Computed values

1. PdAg2Au in P4/mmm: r²SCAN electric field gradient Vzz at Pd 1.84 ×10²¹ V/m², Pd-site field-gradient asymmetry parameter 0.00, absolute value of eQV_zz/h at the palladium nucleus 29.3 MHz, max. NQR freq. (Pd) 8.80 MHz, electric field gradient Vzz at Ag -2.84 ×10²¹ V/m², Ag-site field-gradient asymmetry parameter 0.39
2. Ca2PuTe3 in Immm: r²SCAN+rVV10 electric field gradient Vzz at Ca 0.11 ×10²¹ V/m², Ca-site field-gradient asymmetry parameter 0.03, absolute value of eQV_zz/h at the calcium nucleus 0.109 MHz, max. NQR freq. (Ca) 0.023 MHz
3. Rb2PuSi3O9 in P6_3/m: r²SCAN+U electric field gradient Vzz at Rb 5.67 ×10²¹ V/m², Rb-site field-gradient asymmetry parameter 0.00, absolute value of eQV_zz/h at the rubidium nucleus 18.3 MHz, max. NQR freq. (Rb) 9.15 MHz, electric field gradient Vzz at Si 3.21 ×10²¹ V/m², Si-site field-gradient asymmetry parameter 0.91
4. C20H15NS in P21: r²SCAN+rVV10 electric field gradient Vzz at N -5.82 ×10²¹ V/m², N-site field-gradient asymmetry parameter 0.09, absolute value of eQV_zz/h at the nitrogen nucleus 2.87 MHz, max. NQR freq. (N) 2.22 MHz, electric field gradient Vzz at S 16.3 ×10²¹ V/m², S-site field-gradient asymmetry parameter 0.54
5. KTlPbS2 in C2/m: r²SCAN+rVV10 electric field gradient Vzz at K 2.24 ×10²¹ V/m², K-site field-gradient asymmetry parameter 0.89, absolute value of eQV_zz/h at the potassium nucleus 3.27 MHz, max. NQR freq. (K) 1.84 MHz, electric field gradient Vzz at Tl -43.2 ×10²¹ V/m², Tl-site field-gradient asymmetry parameter 1
6. ordered TaSe1.5S0.5 in P-6m2: r²SCAN+rVV10 electric field gradient Vzz at S -4.36 ×10²¹ V/m², S-site field-gradient asymmetry parameter 0.00, absolute value of eQV_zz/h at the sulfur nucleus 7.31 MHz, max. NQR freq. (S) 3.65 MHz
7. Mo4Cr5 in I4/mmm: r²SCAN electric field gradient Vzz at Mo -2.26 ×10²¹ V/m², Mo-site field-gradient asymmetry parameter 0.76, absolute value of eQV_zz/h at the molybdenum nucleus 1.20 MHz, max. NQR freq. (Mo) 0.331 MHz
8. EuDyCuS3 in Pnma: r²SCAN electric field gradient Vzz at Eu -3.47 ×10²¹ V/m², Eu-site field-gradient asymmetry parameter 0.72, absolute value of eQV_zz/h at the europium nucleus 75.8 MHz, max. NQR freq. (Eu) 21.0 MHz, electric field gradient Vzz at Cu -1.14 ×10²¹ V/m², Cu-site field-gradient asymmetry parameter 0.45
9. C10H10Br4I2N2O2U in P-1: r²SCAN+rVV10 electric field gradient Vzz at N 1.80 ×10²¹ V/m², N-site field-gradient asymmetry parameter 0.51, absolute value of eQV_zz/h at the nitrogen nucleus 0.890 MHz, max. NQR freq. (N) 0.781 MHz, electric field gradient Vzz at U 64.7 ×10²¹ V/m², U-site field-gradient asymmetry parameter 0.03
10. CsEuZnO3 in Cmcm: r²SCAN electric field gradient Vzz at Cs 7.60 ×10²¹ V/m², Cs-site field-gradient asymmetry parameter 0.65, absolute value of eQV_zz/h at the cesium nucleus 0.630 MHz, max. NQR freq. (Cs) 0.129 MHz, electric field gradient Vzz at Zn -8.31 ×10²¹ V/m², Zn-site field-gradient asymmetry parameter 0.64
11. Rb3Mn2H9 in R-3c: r²SCAN electric field gradient Vzz at Rb 3.08 ×10²¹ V/m², Rb-site field-gradient asymmetry parameter 0.03, absolute value of eQV_zz/h at the rubidium nucleus 9.95 MHz, max. NQR freq. (Rb) 4.98 MHz, electric field gradient Vzz at Mn 0.22 ×10²¹ V/m², Mn-site field-gradient asymmetry parameter 0.02
12. CaAg2Sn2 in C2/m: r²SCAN electric field gradient Vzz at Sn 4.05 ×10²¹ V/m², Sn-site field-gradient asymmetry parameter 0.04
13. Y3Zr3Rh9Si2 in P-62m: r²SCAN electric field gradient Vzz at Si -1.34 ×10²¹ V/m², Si-site field-gradient asymmetry parameter 0.00
14. Sc3AgAu in Cmcm: r²SCAN electric field gradient Vzz at Ag -3.52 ×10²¹ V/m², Ag-site field-gradient asymmetry parameter 0.01
15. RbAgScBr5 in C2/c: r²SCAN+rVV10 electric field gradient Vzz at Sc 1.61 ×10²¹ V/m², Sc-site field-gradient asymmetry parameter 0.85, absolute value of eQV_zz/h at the scandium nucleus 8.58 MHz, max. NQR freq. (Sc) 1.70 MHz
16. CuScZrSe4 in Imma: r²SCAN electric field gradient Vzz at Cu -0.88 ×10²¹ V/m², Cu-site field-gradient asymmetry parameter 0.89, absolute value of eQV_zz/h at the copper nucleus 4.66 MHz, max. NQR freq. (Cu) 2.62 MHz, electric field gradient Vzz at Sc 0.96 ×10²¹ V/m², Sc-site field-gradient asymmetry parameter 0.14